{"formula": "Hf2PdNi3Al2", "sg": "P3m1", "xc": "mBEEF", "density of states within about 0.4 eV of the Fermi level [states/eV per atom]": 0.543}